compound & symmetry & case & theory & remark & result \\
\hline
CaLa$_{2}$NSn & P2/m, monoclinic & Mn at the Sn position (Mn$_{\mathrm{Sn}}$), site fraction 1/6 & PBEsol+DMFT & - & largest lasting moment of a d shell in the paramagnet 3.926 μB; largest instantaneous moment of a d shell 3.973 μB \\
Te2As2S & P-1 & sheet, 1 layer & HSE06+D3(BJ) & - & ionization potential 5.45 eV \\
NaHg & Cmcm & (001) surface, 10.3 Å film & DFT-LDA & doubtful: it includes the strain energy of another functional's geometry & surface energy 0.40 J/m² \\
AgPt$_{7}$ & Fm$\bar{3}$m, cubic & neutral Pt-site vacancy (V$_{\mathrm{Pt}}$) (next to 12 Pt), silver-rich, 32 atoms/cell & TM & doubtful: it includes the strain energy of another functional's geometry & defect formation energy 2.12 eV \\
Al$_{2}$As$_{4}$In$_{3}$Sb(010) slab & Imm2, orthorhombic & d$_{slab}$ = 8.5 Å & r²SCAN & - & calculated band gap 0.98 eV \\
Ba$_8$Te$_2$SeSI$_4$ & Immm & - & DFT-LDA & - & density of states within about 0.4 eV of the Fermi level 0.431 states/eV per atom \\
AsRu$_{6}$Ti$_{5}$ & Immm, orthorhombic & - & HSE & doubtful: it includes the strain energy of another functional's geometry & energy of formation -0.93 eV per atom \\
CaRu4Sn6 & I-42m & (001) surface, 4.9 Å film & rMS-RPBEl & - & work function 4.33 eV \\